PBEsol gives the (100) facet of MnFe6 [C2/m, #12] (8.9 Å film) a density of states within about 0.2 eV of the Fermi level of 1.097 states/eV per atom, a spin polarisation near the Fermi level of 8.41 % and a largest spin moment on one atom of 2.927 μB. PBE predicts that Ni has a density of states within about 0.2 eV of the Fermi level of 1.609 states/eV per atom, a mean Fermi velocity of 2.946 10⁵ m/s, a spin polarisation near the Fermi level of -79.35 % and a largest spin moment on one atom of 0.676 μB. In experiments on it, the ordered moment is 0.6 μB (fcc, for Ni, 0 K, neutron diffraction). PBEsol predicts that the (111) surface of Ag [Fm-3m] (7.2 Å film) (remark: doubtful) has a density of states within about 0.2 eV of the Fermi level of 0.312 states/eV per atom. rSCAN predicts that a (100) film of NbAl3 (about 8 Å thick) has a density of states within about 0.2 eV of the Fermi level of 0.558 states/eV per atom. PBE gives the (10-10) surface of TiReSi [P-62m] (13.8 Å film) a density of states within about 0.2 eV of the Fermi level of 0.597 states/eV per atom. PBEsol gives the (010) facet of PdIn2 [I4/mmm, #139] (7.3 Å film) (remark: doubtful) a density of states within about 0.2 eV of the Fermi level of 0.342 states/eV per atom. PBE predicts that the (100) facet of TaV [Cmmm, #65] (4.8 Å film) has a density of states within about 0.2 eV of the Fermi level of 0.983 states/eV per atom. PBEsol predicts that the (11-20) facet of WMoN [R3m, #160] (5.7 Å film) has a density of states within about 0.2 eV of the Fermi level of 0.692 states/eV per atom.